DFT results

## orthorhombic ordered Si0.5Ge0.5 [Pmm2, orthorhombic], (001) biaxial strain, ε = +3%
B3LYP results
remark: doubtful: the step to a band edge, which was taken from another method's bands, may not hold here
computed E_gap: 1.17 eV
observed: Si0.5Ge0.5 (alloy, amorphous): optical gap = 1.45 eV (film, hydrogenated a-Si,Ge:H, about 50 at.% Ge, glow discharge, Tauc plot)

## orthorhombic Cr2ZrTiN4 [Pmm2, orthorhombic], [010] axis strained uniaxially by +1%
PBE results
computed E_gap: 0.00 eV

## rhombohedral B6N5P [R32, rhombohedral]
rev-vdW-DF2 results
computed E_gap: 1.89 eV

## monoclinic CdNSe3 [C2/m, monoclinic], using the ZnNSe3 cell parameters
PBE+D3(BJ) results
computed E_gap: 0.00 eV

## trigonal WMoSeTe3 [P3m1, trigonal], (0001) biaxial strain, ε = +0.5%
GW (G₀W₀@PBEsol) results
computed E_gap: 0.91 eV

## trigonal yttrium orthoscandate [P3m1, trigonal]
GW (G₀W₀@PBE) results
computed E_gap: 5.63 eV
observed: YScO3 (phase not stated): band gap = 5.8 eV (film, co-sputtered on Ge)

## zinc monoselenide, (110) biaxial strain, ε = -2.25%
GW (G₀W₀@PBE) results
computed E_gap: 2.36 eV
observed: unstrained ZnSe (F-43m): band gap = 2.58 eV (298 K)

## gamma-CuI [F-43m], -2.25% biaxial strain in the (111) plane
PBEsol results
computed E_gap: 1.22 eV
observed: unstrained CuI (sphalerite, F-43m): band gap = 2.95 eV (298 K, direct)